crystal & system & functional & remark & result \\
\hline
amorphous Si3N4 with 4.3 F and 4.3 NH per nm² & etch step ClF3(g) → ClF2 (on a further N) + F (on the site's own Si), with none of the surface's bonds parted (the first reaction of ClF3 near the Si-N back bond of (*N)SiF3; once the site has reacted with 2 HF), at a site with one Si that starts bonded to F at 1.57, F at 1.58, F at 1.58 and N at 1.67 Å, 1.16 nm² cell & transition-state theory on HSE06-D3(BJ)//r2SCAN+rVV10 & r2SCAN+rVV10 missed its lab check on barriers; another bond may react more easily; its edge-sharing tetrahedra may be unusually reactive; one patch of a glass that a learned potential made; one site of one small amorphous model; the surface is metastable, as it has a lower form & log10 of the rate constant in s⁻¹ for reaction from the adsorbed state at 25 °C 11.1; log10 of the rate constant in s⁻¹ for reaction from the adsorbed state at 250 °C 11.5; log10 of the rate constant in s⁻¹ for reaction from the adsorbed state at 600 °C 11.8 \\
In-Ga-Zn oxide (amorphous, 1:3:6 metal atomic ratio) & Zn atom (with a share of the trapped electrons; neighbours O at 1.96, 2.00 and 2.17 Å; nearest metal Zn at 2.57 Å; 1.63 Å from the defect) at an O vacancy (charge 0; the missing O was bonded to 4 Zn; nearest metals Zn at 1.6 Å, Zn at 1.8 Å, Zn at 1.9 Å, Zn at 2.6 Å and Ga at 3.5 Å) & HSE06 ΔSCF on r2SCAN geometries & not checked against measurements; a learned potential made the glass & XPS chemical shift ΔE$_b$ of the Zn 2p level relative to its mean in the defect-free film -0.12 eV \\
rock salt Al0.75Sc0.25N with C on 2.08% of the anion sites and O on 2.08% of the anion sites & stress-free, one quasi-random Al36Sc12CN46O cell & HSE06 on r2SCAN+rVV10 geometries & the same calculation in r2SCAN+rVV10 missed its lab check & energy difference from the wurtzite phase, E − E$_{wurtzite}$ 170.4 meV per formula unit \\
Ge(111) with a single hydrogen atom chemisorbed on each first-layer germanium atom & etch step (*Ge)3Ge(CH3) + H2O(g) → (*Ge)2Ge(CH3)(OH) + *GeH (H2O breaking the Ge-Ge back bond), 1.25 nm² cell & transition-state theory on HSE06-D3(BJ)//r2SCAN+rVV10 & r2SCAN+rVV10 missed its lab check on barriers & log10 of the rate of passage through the TS in s⁻¹ per free site from the gas-phase reactant at 1 Torr and 25 °C -33.6; log10 of the rate of passage through the TS in s⁻¹ per free site from the gas-phase reactant at 1 Torr and 250 °C -18.5; log10 of the rate of passage through the TS in s⁻¹ per free site from the gas-phase reactant at 1 Torr and 600 °C -10.3; log10 of the rate constant in s⁻¹ for reaction from the adsorbed state at 25 °C -27.8 \\